DFT results

* orthorhombic In<sub>2</sub>Ga<sub>2</sub>SeTe<sub>3</sub> in Fmm2, orthorhombic: RPBE hole conductivity effective mass (directional harmonic mean) 0.404 m₀